{"formula": "clean m-HfO2(001)", "case": "surface Hf atom (bonded to 5 O, and to F of the adsorbate; 1.4 Å below the adsorbate-free surface's top heavy atom) beside intact adsorbed CHF3, coverage 0.95 per nm²", "xc": "r2SCAN+rVV10", "remark": "the surface is metastable, as it has a lower form; a bond of the surface opens", "min. Hf-O bond distance [Å]": 1.96, "distance from Hf to its farthest bonded O neighbor [Å]": 2.25, "Hf–F bond length to the adsorbate [Å]": 2.35}